[PBE+D3(BJ)] Al4P3As (R3m), (11-20) surface, 5.9 Å film: electron affinity = 5.1 eV
[PBE+D3(BJ)] HfNbS₄ (No. 164): formation energy per atom = -1.4 eV/atom